Simulation summary

Task: estimate the HISS result for an S vacancy with added H near the interface of amorphous Al₂O₃ on monolayer MoS₂ (z = 1.5 Å into the MoS₂ monolayer, with z = 0 at interface 1) (remark: one site in one model; one charge is only metastable; the same calculation in HSE06 missed its lab check).
Answer: transition level above valence band of monolayer MoS2 (-1/-2) 2.54 eV

Q: What does r2SCAN+rVV10 give for an O vacancy with 2 N in place of 2 O beside it near the interface of amorphous HfO2 on monolayer MoS2 (1.1 Å into the amorphous HfO2 from interface 1) (remark: one site in one model; involves a charge at which two N have bonded as N2 or its anion; the defect moves or rebonds away from this site; includes a wider rearrangement of the stack; the same calculation in HSE06 missed its lab check)?
A: The transition level above valence band of monolayer MoS2 (+6/+4) is 1.13 eV, the transition level above valence band of monolayer MoS2 (+4/+3) is 1.43 eV and the transition level above valence band of monolayer MoS2 (+3/0) is 1.49 eV.